Calculations on the reaction Ga(C2H5)2* → GaC2H5* + H* + C2H4(g) (β-hydride elimination; the group's β H atom goes to a surface Ga atom that is three or more bonds from its site) at two bonded surface atoms (Ga-H and Sb-Ga(C2H5)2) on GaSb (110) surface, otherwise clean (cell cross-section 1.58 nm² parallel to the surface) with r²SCAN+rVV10 yield a new H-Ga bond length in the product of 1.98 Å.